Calculations on Al2MgBa2As4 (space group C2/m) with HLE17 yield a conduction-band effective mass of 0.37 m0.